P segregant at the Ti-terminated Rh(111)/TiN(111) coincidence interface, substitutional solute on the Rh sublattice at 1.2 Å from the interfacial plane, 1.00 nm² per solute, 16:13 supercell matching, rotation 13.9°, in-plane strain in TiN of -0.4% and -0.4%; DFT-r2SCAN (remark: not checked against measurements; an idealized interface, with no sites tried inside the TiN); solute segregation energy, referenced to a substitutional site in bulk Rh (negative values favour segregation): -0.62 eV
scandium impurity at the CSL Σ5 (210)[001] symmetric tilt boundary in fcc rhodium, Rh-site substitution, d = 3.6 Å from the GB plane, GB area per solute 0.81 nm²; DFT-r2SCAN (remark: this method missed its lab check); solute segregation energy, referenced to a substitutional site in bulk Rh (negative values favour segregation): 0.00 eV
Rh(111)/Si-terminated 3C-SiC(111) coincidence interface containing Al, substituting at the Rh site of greatest compression, areal density one solute per 0.75 nm², 4:3 cell matching, rotation angle 30°, SiC in-plane strains of 0.7% and 0.7%; DFT-r2SCAN (remark: not checked against measurements; an idealized interface, with no sites tried inside the SiC); solute segregation energy, referenced to a substitutional site in bulk Rh (negative values favour segregation): -0.04 eV
interfacial Cl in the Rh(111)/Ta-TaN(0001) coincidence interface (Ta-terminated TaN, WC structure type), substitutional solute on the Rh sublattice at 1.3 Å from the interfacial plane, 1.00 nm² per solute, 16:13 supercell matching, rotation 13.9°, in-plane strain in TaN of 1.5% and 1.5%; DFT-r2SCAN (remark: not checked against measurements; an idealized interface, with no sites tried inside the TaN); solute segregation energy, referenced to a substitutional site in bulk Rh (negative values favour segregation): -0.44 eV
Cu at the coincidence interface between Rh(111) and bcc Ta(110), one impurity atom per 0.75 nm², near-coincidence match of 6:5 surface cells, in-plane rotation 19.5°, misfit accommodated by straining the tantalum -0.4% and -2.4%; DFT-r2SCAN (remark: not checked against measurements; an idealized interface, with no sites tried inside the Ta); E_seg at the most favorable segregation site, relative to a substitutional site in bulk Rh (negative if bound): -0.17 eV
F at the coincidence interface of Rh(111) with β-Si3N4(0001), one solute atom per 1.56 nm², matched at 25:3 surface cells, rotated by 30°, Si3N4 strained by 2% and 2%; RPBE (remark: not checked against measurements; an idealized interface, with no sites tried inside the Si3N4); E_seg at the most favorable segregation site, relative to a substitutional site in bulk Rh (negative if bound): -3.10 eV
silicon at the coincidence-lattice interface of rhodium (111) with the aluminum-terminated (0001) face of α-phase Al₂O₃, 0.75 nm² of interface per solute atom, surface cell ratio 3:1, relative rotation 30°, residual Al₂O₃ strain -2.2% / -2.2%; RPBE (remark: not checked against measurements; an idealized interface, with no sites tried inside the Al2O3; the cell's two interfaces act on each other across the thin layer); E_seg at the most favorable segregation site, relative to a substitutional site in bulk Rh (negative if bound): -0.40 eV
S at the Rh(111)/Ti(0001) coincidence interface, substituted for Rh at a distance of 1.1 Å from the interface, solute areal density 1/(1.00 nm²), lattice-matched with 16:13 surface cells at a relative rotation of 13.9°, Ti lattice strained 1.6% and 1.6%; DFT-r2SCAN (remark: not checked against measurements; an idealized interface, with no sites tried inside the Ti; a lower, rearranged form isn't counted); solute segregation energy, referenced to a substitutional site in bulk Rh (negative values favour segregation): -1.20 eV